First-principles data

With PBEsol, we obtain for the (100) facet of tetragonal ThOSe (P4/nmm) (film thickness 8.0 Å) a CBM depth below vacuum of 2.9 eV. With PBE, we obtain for the (10-10) facet of hexagonal MgZnSe2 (P63mc) (film thickness 10.8 Å) a CBM depth below vacuum of 4.0 eV. Calculations on a sheet of monoclinic Ga2AsI (Cm) (thickness 1 layer) with r2SCAN (remark: doubtful) yield a CBM depth below vacuum of 4.3 eV. Calculations on the (11-20) facet of trigonal Ga2AlSb3 (P3m1) (film thickness 4.4 Å) with PBEsol yield a CBM depth below vacuum of 3.7 eV. With PBE, we obtain for the (110) facet of monoclinic LiPS3 (C2/m) (film thickness 11.3 Å) a CBM depth below vacuum of 4.4 eV. Calculations on the (010) surface of monoclinic Ga2S3 (Cc) (12.8 Å film) with HSE06@PBE yield a CBM depth below vacuum of 3.9 eV. With PBE, we obtain for the (010) surface of In2AlGaP4 (Cm) (6.1 Å film) a CBM depth below vacuum of 4.7 eV. With PBEsol, we obtain for the (11-20) surface of Ge3Si (P3m1) (9.9 Å film, hydrogen-capped) a CBM depth below vacuum of 3.4 eV.